{"formula": "amorphous InGaZnO4 (cooled at 270 K/ps)", "case": "O atom (bonded to 3 In and 1 Ga; 2.75 Å from the defect) at an O vacancy (charge 0; the missing O was bonded to 2 In and 2 Zn; nearest metals Zn at 1.7 Å, In at 1.9 Å, In at 2.1 Å, Zn at 2.6 Å and Zn at 3.2 Å)", "xc": "HSE06 on r2SCAN geometries", "remark": "such values missed their lab check; a learned potential made the glass", "nuclear quadrupole coupling constant C_Q of ¹⁷O [MHz]": -2.92}